First-principles data

When a near-interface Si dangling bond with three Si back-bonds at HfO$_2$/Si(001) (0.6 Å into the Si from interface 1, the upper (001) face of Si against HfO2, total charge +1, reaction: among the atoms of Si-H + H on an anion, a step that breaks Si-H and O-H and forms Si-H and O-H) is calculated with HISS (remark: one path at one site in one model; a more direct path may be much lower; the end differs between HSE06 and r2SCAN; the same calculation in HSE06 missed its lab check), the reverse barrier is 1.54 eV.
We ran r2SCAN on a single nitrogen vacancy near the interface of fully strained Al$_{0.25}$Ga$_{0.75}$N on (0001)-oriented GaN (1.0 Å into the Al0.25Ga0.75N from interface 1, the Ga face, (0001), of GaN against Al0.25Ga0.75N, total charge +2, reaction: H in the N vacancy → the vacancy + H on a nearby anion) (remark: one path at one site in one model; the products have a lower arrangement; not checked against measurements) and found that its reverse barrier is 0.75 eV and its E$_{FS}$ − E$_{IS}$ is 1.54 eV.
We ran r2SCAN on an O vacancy near the interface of m-HfO$_2$(001) on a-SiO$_2$ (6.0 Å into the amorphous SiO2 from interface 1, total charge 0, reaction: Si-Si + H2 → Si-H + H-Si) (remark: one path at one site in one model; an end point may not be fully relaxed; not checked against measurements) and found that its reverse barrier is 2.51 eV.
When the etch step (*Ge)2(*GeCl)SiCl + Cl(g) → (*Ge)2SiCl2 + *GeCl• (Cl• breaking the Si-Ge dimer bond, from the Si side; Ge in place of three of the site's Si neighbours) on Si(100)-(2×1), with one Cl on each dimer atom (1.18 nm² cell) is calculated with RPBE//r²SCAN+rVV10 (remark: r2SCAN+rVV10 missed its lab check on barriers; its electronic state is in doubt; other bonds change too; semilocal DFT tends to lower or remove radicals' barriers; the etchant has already bound at the start; the saddle covers only part of the step; the saddle may be that of another motion), the reverse barrier is 0.39 eV.
When the etch step (*Ge)GeBr3 → *GeBr + GeBr2(g) (GeBr2 leaving; once the site has reacted with 2 Br2) on Ge(100)-(2×1), with one Br on each dimer atom (1.28 nm² cell) is calculated with HSE06-D3(BJ)//r²SCAN+rVV10 (remark: r2SCAN+rVV10 missed its lab check on barriers; includes the strain of a crowded layer; may include the relief of strain in an etched pit; other bonds change too), the reverse activation energy relative to the adsorbed products is 0.84 eV.
We ran rev-vdW-DF2//r²SCAN+rVV10 on the etch step (*O)3Si(SH) + HCl(g) → (*O)3SiCl + H2S(g) (HCl replacing SH) on α-cristobalite SiO$_2$(101) surface with 4.9 single silanols/nm² (1.63 nm² cell) (remark: r2SCAN+rVV10 missed its lab check on barriers; a higher saddle may lie on the way; a lower path may exist; the saddle covers only a later part of the step; the saddle covers only part of the step) and found that its reverse activation energy relative to the adsorbed products is 1.48 eV.
We ran RPBE//r²SCAN+rVV10 on the reaction N-H* + N-SiH2Cl* → (N)2SiH2* + HCl (later ligand exchange; following N-H* + SiH2Cl2 → N-SiH2Cl* + HCl; the grafted Si is bonded to one NH of the surface) on β-Si$_3$N$_4$(0001) surface with 6.0 NH$_2$/nm² and 6.0 NH/nm² (1.50 nm² cell) (remark: r2SCAN+rVV10 missed its lab check on barriers; may be largely strain; other bonds change too) and found that its reverse activation energy from the adsorbed products is 0.50 eV and its ΔE‡_overall, largest rise from any state to a subsequent one, desorption step included is 1.60 eV.
When the reaction O-H* + MoO2Cl2 → O-MoO2Cl* + HCl (first ligand exchange) on amorphous HfO2 with 6.7 OH per nm² (1.19 nm² cell) is calculated with HSE06-D3(BJ)//r²SCAN+rVV10 (remark: r2SCAN+rVV10 missed its lab check on barriers; one patch of a glass that a learned potential made; other bonds change too; the saddle may be that of another motion), the reverse activation energy from the adsorbed products is 0.29 eV and the ΔE‡_overall, largest rise from any state to a subsequent one, desorption step included is 1.14 eV.